Na2PdCrF7 [Imma] | DFT (PBEsol) | formation enthalpy: -2.26 eV atom⁻¹